Calculated properties

We ran ωB97M-V//r2SCAN+rVV10 on the etch step (*O)2Si(OH)2 + HF(g) + H2O(g) → (*O)SiF(OH)2 + *OH + H2O(g) (HF breaking the Si-O back bond, with H2O as the proton's relay) on OH-covered amorphous SiO₂ (4.1 nm⁻²) (at a site where one Si atom starts bonded to O at 1.60, O at 1.63, O at 1.64, O at 1.64 Å, 1.45 nm² cell) (remark: not checked against measurements; a better way to the gas may need less; one patch of a glass that a learned potential made; one site of one small amorphous model; the surface is metastable, as it has a lower form) and found that its desorption energy (E_des) of the gas-phase product is 0.61 eV.